Formula & Case & Functional & Remark & Result \\
\hline
Ge substituting for Zn, with H added, near the a-Al$_{2}$O$_{3}$/a-InGaZn$_{4}$O$_{7}$ interface & 2.3 Å into the amorphous InGaZn4O7 from interface 1 & hybrid DFT (HSE06) & one site in one model; a metastable level; includes a wider rearrangement of the stack; this method missed its lab check & +2/+1 trap level above the valence band edge of amorphous InGaZn$_{4}$O$_{7}$ 1.35 eV \\
O interstitial near the amorphous HfO$_{2}$/amorphous InGaZn$_{4}$O$_{7}$ interface & 3.3 Å into the amorphous InGaZn4O7 from interface 1, bonded to 1 O + 2 Zn at charge 0, bonded to 1 Hf + 3 Zn at charge -2 & HISS & one site in one model; a metastable level in HSE06; includes a wider rearrangement of the stack; the defect moves or rebonds away from this site; its depth differs with its charge; the same calculation in HSE06 missed its lab check & 0/-1 trap level above the valence band edge of amorphous InGaZn$_{4}$O$_{7}$ 2.31 eV \\